Calculated properties

bare W(110) slab, reaction C2F3O* → CF3* + CO* at a full inhibitor layer of CF3COOH (bound by CF3COOH → C2OF3* + O* + ½ H2; 3.4 per nm²), in-plane cell area 1.48 nm² by transition-state theory on rev-vdW-DF2//r2SCAN+rVV10 (remark: r2SCAN+rVV10 missed its lab check on layers' densities and losses; the products may lie far above their lowest places; with estimated vibrations) -> log10 of the backward rate constant (s⁻¹) at 250 °C 6.7
bare amorphous HfO2, reaction HfCp(NMe2)3 → Hf(C5H5)(NMe2)2* + NMe2* (HfCp(NMe2)3 = (cyclopentadienyl)tris(dimethylamido)hafnium), 1.19 nm² cell, gas at 10 Pa by transition-state theory on rev-vdW-DF2//r2SCAN+rVV10 (remark: this method missed its lab check on sticking probabilities; one patch of a glass that a learned potential made) -> log10 of the backward rate constant (s⁻¹) at 250 °C 0.2, log10 of the reactive uptake coefficient at 250 °C 0.0
bare Ru(0001) slab, reaction C12H28NSi* → CH2* + C11H26NSi* at a full inhibitor layer of (dimethylamino)dimethyl(octyl)silane (bound by SiMe2(nOct)(NMe2) → SiC12H28N* + ½ H2; 1.9 per nm²), in-plane cell area 1.57 nm² by transition-state theory on r2SCAN+rVV10 (remark: this method missed its lab check on layers' densities and losses; some of the layer's molecules broke further as it was packed; the products may lie far above their lowest places; the reference surface relaxed to a lower form; with estimated vibrations) -> log10 of the backward rate constant (s⁻¹) at 250 °C 10.0
bare TiN(100), reaction MoOCl4 → MoOCl3* + Cl* at a full inhibitor layer of butanethiol (bound by BuSH → C4H9S* + ½ H2; 5.6 per nm²), less one molecule per cell,, 1.78 nm² cell, gas at 10 Pa by transition-state theory on optB88-vdW//r2SCAN+rVV10 (remark: not checked against measurements; from a constrained structure, not a true saddle; other bonds change too; the inhibitors move aside, over an unknown barrier; the reference layer relaxed to a lower form; the top may be a constrained point on the way into the layer; with estimated vibrations) -> log10 of the backward rate constant (s⁻¹) at 400 °C 7.5
bare Cu(111), reaction [C5H7O2]* + HfCp(OMe)3 → OMe* + [C5H7O2]Hf(C5H5)(OMe)2* (HfCp(OMe)3 = (cyclopentadienyl)trimethoxohafnium) at a full inhibitor layer of acetylacetone (enol) (bound by Hacac → C5H7O2* + ½ H2; 2.7 per nm²), 1.48 nm² cell, gas at 10 Pa by transition-state theory on rev-vdW-DF2//r2SCAN+rVV10 (remark: not checked against measurements; a higher saddle may lie on the way; a product has no bond to the surface, and might desorb; an unconfirmed saddle; with estimated vibrations) -> log10 of the backward rate constant (s⁻¹) at 250 °C 0.0
bare Mo(110) slab, reaction Mo(CO)6 → Mo(CO)5* + CO* at a full inhibitor layer of butanethiol (bound by BuSH → C4H9S* + ½ H2; 5.9 per nm²), 10 Pa gas pressure, 1.54 nm² cell by transition-state theory on rev-vdW-DF2//r2SCAN+rVV10 (remark: not checked against measurements; a higher saddle may lie on the way; from a constrained structure, not a true saddle; other bonds change too; the inhibitors move aside, over an unknown barrier; the top is only an upper limit; the top may be a constrained point on the way into the layer; with estimated vibrations) -> log10 of the backward rate constant (s⁻¹) at 250 °C -7.2